When a N-on-Ga antisite defect (N_Ga) in gallium(III) nitride (GaN) (charge -2, spin 1, about C1 symmetry, nucleus: Ga with 4 N at 1.91 to 1.95 Å, 4.51 Å from the atom with the most spin) is calculated with PBEsol on HSE06 geometries (remark: the state is in doubt; the ground state is unsure; the isotropic part lacks core polarization), the ⁶⁹Ga isotropic hyperfine coupling is 10.9 MHz and the axial hyperfine coupling constant b of ⁶⁹Ga (with A∥ = a + 2b) is 0.85 MHz.